Computed values

HSE gives an O vacancy with added N near the interface of monoclinic HfO2(001) on amorphous SiO2 (0.2 Å into the monoclinic HfO2 from interface 1) (remark: one site in one model; includes a wider rearrangement of the stack; this method missed its lab check) an E(+2/+1) − E_v, m-HfO2 of 2.05 eV and an E(+1/-1) − E_v, m-HfO2 of 2.59 eV.